Q: What does r²SCAN give for AgAu2Al2 [P-1]?
A: The absorption of a small sphere in water (400 to 700 nm) is 13 μm²/μm³ and the absorption of a small sphere in water (700 to 1350 nm) is 4.1 μm²/μm³.